MnSi₂ (manganese silicide) [I4/mcm] by OFR2 => mean atomic volume 12.3 Å³/atom